Calculated properties

Task: estimate the HSE06 hybrid DFT result for Ta_i in YAG (YAG) (Ia-3d, cubic).
Answer: nearest-neighbour distance dNN of Ta (neighbour: O), charge 0 1.92 Å